- van der Waals bilayer of WSSe in AbA BcB registry with the S sides of its two S-W-Se layers facing each other, compressive normal stress of 2 GPa across the layers, letters run bottom to top, capital letters denote anions: optB86b-vdW (remark: not checked against measurements) electrostatic potential step Δφ across the slab (vacuum above minus below) -100.3 mV, rigid-layer shear (C) mode frequency 21.3 cm^-1, ω_LBM (rigid layers) 37.0 cm^-1, energy difference between the two topmost valence bands at K 109 meV, V_top − V_bottom (mean electrostatic potential at each layer's atoms) -99.2 mV
- a bilayer of GaSe-type GaInS2 (S-Ga-In-S from the bottom) on GaSe in AbbA BccB stacking, sites lettered from the bottom, anions in capitals, strained to a common lattice: HSE06-D3(BJ) on r2SCAN+rVV10 geometries (remark: not checked against measurements) electrostatic potential step Δφ across the slab (vacuum above minus below) -414.8 mV
- a bilayer of GaSe-type GaInSe2 (Se-Ga-In-Se from the bottom) in AbbA CbbC stacking, sites lettered from the bottom, anions in capitals: rev-vdW-DF2 (remark: not checked against measurements) electrostatic potential step Δφ across the slab (vacuum above minus below) -384.3 mV, rigid-layer shear (C) mode frequency 13.8 cm^-1, ω_LBM (rigid layers) 22.7 cm^-1
- a parallel bilayer of GaSe in AbbA BccB stacking, at -2% biaxial strain, sites lettered from the bottom, anions in capitals: optB86b-vdW (remark: not checked against measurements) electrostatic potential step Δφ across the slab (vacuum above minus below) -23.7 mV, rigid-layer shear (C) mode frequency 12.8 cm^-1, ω_LBM (rigid layers) 24.6 cm^-1, V_top − V_bottom (mean electrostatic potential at each layer's atoms) -23.7 mV
- SnSSe/HfSe₂ heterobilayer (top/bottom) in AbC/CaB stacking, upper layer Se-Sn-S bottom to top, stacking listed bottom to top, anions in uppercase, layers strained to a common in-plane lattice constant: HSE06-D3(BJ) on r2SCAN+rVV10 geometries (remark: not checked against measurements) electrostatic potential step Δφ across the slab (vacuum above minus below) -262.4 mV
- bilayer of PtSSe (S-Pt-Se from the bottom) midway between AbC AbC and AbC BcA stacking, registry given bottom first, anions in caps: optB86b-vdW (remark: not checked against measurements) electrostatic potential step Δφ across the slab (vacuum above minus below) 1201.3 mV
- bilayer of α-In2Se3-type In2Te3 (fourfold side down) in AbBcA AcCbA stacking, registry given bottom first, anions in caps: HSE06-D3(BJ) on r2SCAN+rVV10 geometries (remark: not checked against measurements; a layer's own planes slip at some shifts, so it may keep its form only by symmetry) electrostatic potential step Δφ across the slab (vacuum above minus below) -1998.8 mV
- a bilayer of SnSSe (Se-Sn-S from the bottom) on ZrSe2 in AbC CbA stacking, sites lettered from the bottom, anions in capitals, strained to a common lattice: rev-vdW-DF2 (remark: not checked against measurements) electrostatic potential step Δφ across the slab (vacuum above minus below) -243.0 mV
- 6-layer stack of BN in Ab Bc Ab Bc Ca Bc stacking, registry given bottom first, anions in caps: HSE06-D3(BJ) on r2SCAN+rVV10 geometries (remark: not checked against measurements) electrostatic potential step Δφ across the slab (vacuum above minus below) 119.1 mV, 2D electric polarization along the upward surface normal 1.055 pC/m
- AbC BcA-stacked SnSSe/SnSe₂ heterobilayer with SnSSe on top, ordered S-Sn-Se from the bottom, stacking listed bottom to top, anions in uppercase, layers strained to a common in-plane lattice constant: HSE06-D3(BJ) on r2SCAN+rVV10 geometries (remark: not checked against measurements) electrostatic potential step Δφ across the slab (vacuum above minus below) 293.5 mV
- AbC BcA-stacked HfSSe/SnS₂ heterobilayer with HfSSe on top, ordered Se-Hf-S from the bottom, stacking listed bottom to top, anions in uppercase, layers strained to a common in-plane lattice constant: rev-vdW-DF2 (remark: not checked against measurements) electrostatic potential step Δφ across the slab (vacuum above minus below) 126.5 mV, rigid-layer shear (C) mode frequency 14.1 cm^-1, ω_LBM (rigid layers) 31.4 cm^-1
- PtSSe on HfS₂ with the S plane at the interface (S-Pt-Se upward), midway between AbC AbC and AbC BcA stacking, stacking listed bottom to top, anions in uppercase, layers strained to a common in-plane lattice constant: optB86b-vdW (remark: not checked against measurements) electrostatic potential step Δφ across the slab (vacuum above minus below) 661.4 mV